Calculated properties

cubic ZnS (111)A covered by full-Heusler Co2MnSn (111); r²SCAN+rVV10 (remark: this method failed a lab check: work of separation); work of separation (WoS): 2.35 J/m^2
cubic TbNiSb (110) covered by cubic BaF2 (110); r²SCAN+rVV10; work of separation (WoS): 1.07 J/m^2; shortest interatomic distance across the interface: 2.19 Å; interface dipole barrier: -1.22 eV